{"compound": "Pca2₁ HfO₂ with 6.25% Ti on the cation sites", "system": "(111) film, -1% biaxial strain, Hf₃₀Ti₂O₆₄ SQS cell, homogeneous polarization switching with polar and spacer layers interchanged", "method": "r2SCAN meta-GGA", "remark": "the same calculation in r2SCAN+rVV10 missed its lab check; real films switch at far lower fields", "intrinsic coercive field from the maximum slope of the switching path, forward [MV/cm]": 10.0, "theoretical intrinsic coercivity from the steepest slope of the polarization-reversal path, backward [MV/cm]": 10.0}
{"compound": "m-ZrO₂", "system": "Zr-site Li (Li_Zr), net spin moment: 0 μB for charge -1, 1 μB for charge -2", "method": "DD-r2SCAN", "remark": "one charge is never the lowest (negative U); one vibration describes it poorly; the host also self-traps holes; from an extrapolated curve; such barriers missed their lab check, and real ones can be far lower", "ΔEb for h⁺ capture (Marcus), initial charge state -2 [eV]": 0.13}
{"compound": "4H-SiC (P63mc) with Al on 2.78% of the C sites (1.3×10²¹ cm⁻³)", "system": "periodic array of neutral dopants, site beside 4 Si (quasi-cubic), at the undoped r2SCAN lattice, site symmetry 3m, no spin-orbit coupling", "method": "HSE06 on r2SCAN geometries", "remark": "not checked against measurements", "calculated undoped host band gap [eV]": 3.137}
{"compound": "monoclinic HfO₂", "system": "Hf-site La (La_Hf), charge 0, spin 1/2, about C1 symmetry, nucleus: Hf with 7 O at 2.02 to 2.29 Å, 3.89 Å from the atom with the most spin", "method": "HSE06 hybrid DFT", "remark": "the isotropic part lacks core polarization", "principal component of A(¹⁷⁷Hf) with the smallest absolute value [MHz]": 0.30, "principal component of A(¹⁷⁷Hf) with the second-largest magnitude [MHz]": 0.44, "¹⁷⁷Hf A-tensor eigenvalue of largest magnitude [MHz]": 9.84}